Computed values

Q: What does PBEsol on HSE06 bands with spin–orbit coupling give for SnSi5 in I-4m2 (remark: doubtful)?
A: The 300 K hole mobility along the crystallographic c axis is 3886 cm2/V·s and the longitudinal hole mobility μ_h (along the stress, T = 300 K) is 3886 cm2/V·s.